Simulation summary

Task: estimate the r2SCAN result for Ni9GeAs2 (space group P4/mmm).
Answer: mean Bader charge (Ni) 0.01 e, mean Bader charge (Ge) 0.20 e and mean Bader charge (As) -0.16 e

Task: estimate the r2SCAN result for RhPt2Au (space group P4/mmm).
Answer: mean Bader charge (Rh) 0.28 e, mean Bader charge (Pt) -0.15 e and mean Bader charge (Au) 0.01 e